| compound | symmetry | system | theory | remark | result |
|---|---|---|---|---|---|
| MgZn2Te3 | P3m1 | - | DFT-PBE | - | formation enthalpy -0.59 eV per atom |
| ZrMoS4 | - | nanosheet, biaxial strain ε_∥ = +0.5% | RPBE | - | density of states within about 0.2 eV of the Fermi energy 0.578 states/eV per atom |
| Y2Re4SiGeC2 | Amm2 | - | PET-OMat-S (machine-learned potential) | - | formation enthalpy -0.39 eV per atom |
| YSc4InN6 | Amm2 | biaxially strained by -2.4% in the (001) plane | DFT-r2SCAN | - | cell volume per atom 14.0 Å³/atom |
| AlBiSc2O6 | R32 | - | DFT-PBE | - | formation enthalpy -2.60 eV per atom |
| InGa3Al2P6 | Cm | +2.4% biaxial strain in the (100) plane, other dimensions held | PET-OMAD-S (machine-learned potential) | - | energy relative to the unstrained structure 13.75 meV per atom; mean in-plane normal stress in the tension-positive convention 4.099 GPa |
| GaAlAsSb | R3m | biaxially strained by +2.4% in the (0001) plane | PET-OMAD-S (machine-learned potential) | - | cell volume per atom 26.8 Å³/atom |
| LiFeNbO4 | Imma | - | DFT (LDA) | - | cell volume per atom 10.7 Å³/atom |
| Ga2AsSb | P3m1 | - | RPBE | - | cell volume per atom 27.8 Å³/atom |
| PbHfO2S | P4/mmm | under 3 GPa pressure | SevenNet-l3i5 (machine-learned potential) | - | cell volume per atom 17.1 Å³/atom |
| LuYGa2O6 | Imm2 | - | DFT-PBEsol | - | cell volume per atom 10.9 Å³/atom |
| HfZr | P-6m2 | -4.5% biaxial strain in the (0001) plane, other dimensions held | TPSS | - | density of states within about 0.2 eV of the Fermi energy 0.967 states/eV per atom; average Fermi velocity 3.270 10⁵ m/s |
| Ga4TeSe2S | P3m1 | - | SevenNet-l3i5+D3(BJ) (machine-learned potential) | - | G_VRH 10.92 GPa; Hill-averaged Young's modulus 29.06 GPa; elastic stiffness constant C11 62.41 GPa; elastic stiffness constant C12 27.39 GPa; elastic stiffness constant C13 13.88 GPa; elastic stiffness constant C33 37.11 GPa |
| LiNbS3 | R3c | biaxially strained by +1.5% in the (0001) plane, cell otherwise fixed | DFT-PBE | - | ⟨d_NN⟩ 2.371 Å; shortest S–neighbor distance in the first coordination shell 2.316 Å; longest center-to-vertex distance in the S coordination polyhedron 2.691 Å |
| Bi2MnFeO6 | P4/mmm | at 8 GPa | DFT-PBE | - | volumetric change -4.341 % |
| MoFeIn | I4mm | - | PET-OMat-S (machine-learned potential) | without LO-TO splitting | highest-frequency Γ mode without LO–TO splitting 254 cm^-1 |